## indium phosphide (InP) (space group No. 216), substitutional In on the P site at the P core of the undissociated 60° dislocation, Burgers vector 1/2⟨110⟩, line along ⟨110⟩, glide plane (111), core structure: glide set, with a 5/7 ring and a single period, one defect per 16.7 Å of line
r2SCAN meta-GGA results
remark: this method missed its lab check in Si; includes the potential of a charged line, which depends on the cell
binding energy to the dislocation, positive if they attract, Fermi level 63% of the way up the gap, charge +2 at the core and 0 in the bulk: 2.65 eV
defect–dislocation interaction energy at defect charge q = +2, with attraction counted as positive: 3.47 eV
defect–dislocation interaction energy at defect charge q = +1, with attraction counted as positive: 2.78 eV

## copper (Cu) (space group No. 225), zinc replacing copper at the 60-degree (1/2)⟨110⟩ dislocation, b = 1/2⟨110⟩, line direction ⟨110⟩, slip plane (111), defect spacing of 7.6 Å along the line
DFT (PBEsol) results
remark: the same calculation in r2SCAN missed its lab check
defect–dislocation binding energy, positive for attraction: 0.09 eV

## rhodium (Rh) (space group No. 225), N_i at the 1/2⟨110⟩ 60° dislocation, b = 1/2⟨110⟩, line direction ⟨110⟩, slip plane (111), defect spacing of 8.0 Å along the line
DFT (PBEsol) results
remark: the same calculation in r2SCAN missed its lab check in other metals
defect–dislocation binding energy, positive for attraction: 1.02 eV

## aluminum (Al) (space group No. 225), tantalum replacing aluminum at the 60-degree (1/2)⟨110⟩ dislocation, b = 1/2⟨110⟩, line direction ⟨110⟩, slip plane (111), defect spacing of 8.5 Å along the line
r2SCAN on PBEsol geometries results
remark: this method missed its lab check; only the best place tried, as it's hardly bound or is repelled
defect–dislocation binding energy, positive for attraction: -0.01 eV

## GaAs (space group F-43m), C on Ga's site at the As core of the 90° Shockley partial, Burgers vector 1/6⟨112⟩, line along ⟨110⟩, glide plane (111), core structure: glide set, with the double-period reconstruction, one defect per 16.0 Å of line
r2SCAN meta-GGA results
remark: this method missed its lab check in Si; the core shifts or is rebuilt, so it depends on the defects' spacing; includes the potential of a charged line, which depends on the cell
defect–dislocation interaction energy at E_F = E_g/2 above the VBM, attraction counted as positive, charge -1 at the core and +1 in bulk: 0.87 eV
defect–dislocation interaction energy at defect charge q = +1, with attraction counted as positive: 0.42 eV
defect–dislocation interaction energy at defect charge q = -1, with attraction counted as positive: 1.77 eV

## silicon (Si) (space group No. 227), tellurium impurity on a silicon site at a pure-edge Lomer dislocation, Burgers vector 1/2⟨110⟩, line along ⟨110⟩, glide plane (001), core structure: 5/7 ring, one defect per 15.4 Å of line
HSE06 on r2SCAN geometries results
remark: the same calculation in r2SCAN missed its lab check; the crystal between the cell's cores is strongly sheared
defect–dislocation interaction energy, attraction counted as positive, Fermi energy 0.23 eV above the valence band edge: 0.54 eV
defect–dislocation interaction energy, attraction counted as positive, Fermi energy 0.93 eV above the valence band edge: 1.35 eV

## silicon carbide (SiC) (space group No. 186), B_Si at the Si core of the basal-plane 30° Shockley partial dislocation, 4H polytype, Burgers vector 1/3⟨1-100⟩, line along ⟨11-20⟩, glide plane (0001), core structure: glide set, with its core atoms paired along the line, one defect per 12.3 Å of line
r2SCAN meta-GGA results
remark: this method missed its lab check in Si
defect–dislocation interaction energy, attraction counted as positive, Fermi energy 0.44 eV above the valence band edge: 2.78 eV
defect–dislocation interaction energy, attraction counted as positive, Fermi energy 2.44 eV above the valence band edge: 0.72 eV

## iridium (Ir) (space group No. 225), palladium replacing iridium at the 60-degree (1/2)⟨110⟩ dislocation, b = 1/2⟨110⟩, line direction ⟨110⟩, slip plane (111), defect spacing of 8.1 Å along the line
DFT (PBEsol) results
remark: the same calculation in r2SCAN missed its lab check in other metals
defect–dislocation binding energy, positive for attraction: 0.41 eV

## tungsten (W) (space group No. 229), Sc solute substituting for W at the screw dislocation with Burgers vector 1/2⟨111⟩, dislocation with b = 1/2⟨111⟩ lying along ⟨111⟩, defect–image distance 8.2 Å along the line
DFT (PBEsol) results
remark: the same calculation in r2SCAN missed its lab check
defect–dislocation binding energy, positive for attraction: 0.15 eV

## ruthenium (Ru) (space group No. 194), cobalt solute on a ruthenium site at an edge ⟨a⟩ dislocation on the basal plane, 1/3⟨11-20⟩(0001) slip system, line direction ξ = ⟨1-100⟩, 1 defect per 9.3 Å of line length
r2SCAN on PBEsol geometries results
remark: this method missed its lab check in other metals
defect–dislocation binding energy, positive for attraction: 0.77 eV

## molybdenum (Mo) (space group No. 229), interstitial chlorine atom at the 1/2⟨111⟩ edge dislocation, b = 1/2⟨111⟩, line direction ⟨112⟩, slip plane (110), defect spacing of 7.7 Å along the line
RPBE on PBEsol geometries results
remark: the same calculation in r2SCAN missed its lab check in other metals
defect–dislocation binding energy, positive for attraction: 4.58 eV

## GaN (space group P63mc), H on N's site at the threading screw (c-type) dislocation, Burgers vector [0001], line along [0001], lowest core structure found, one defect per 10.4 Å of line
r2SCAN meta-GGA results
remark: this method missed its lab check in Si
defect–dislocation interaction energy at E_F = E_g/2 above the VBM, attraction counted as positive, charge +1 at the core and +2 in bulk: 4.52 eV
defect–dislocation interaction energy at defect charge q = +2, with attraction counted as positive: 4.35 eV
defect–dislocation interaction energy at defect charge q = +1, with attraction counted as positive: 5.21 eV
defect–dislocation interaction energy at defect charge q = 0, with attraction counted as positive: 5.55 eV

## germanium (Ge) (space group No. 227), Ga dopant on the Ge lattice site at the Shockley partial with 30° between its line and Burgers vector, Burgers vector 1/6⟨112⟩, line along ⟨110⟩, glide plane (111), core structure: glide set, with its core atoms paired along the line, one defect per 16.1 Å of line
dielectric-dependent r2SCAN hybrid on r2SCAN geometries results
remark: the same calculation in r2SCAN missed its lab check in Si; an electronic state is unsure
defect–dislocation interaction energy at defect charge q = -1, with attraction counted as positive: 0.17 eV

## aluminum nitride (AlN) (space group No. 186), V_N at the c-screw threading dislocation along [0001], b = [0001], line direction [0001], lowest-energy core found, one defect every 10.0 Å along the line
dielectric-dependent r2SCAN hybrid on r2SCAN geometries results
remark: the same calculation in r2SCAN missed its lab check in Si
defect–dislocation interaction energy at defect charge q = +1, with attraction counted as positive: 3.71 eV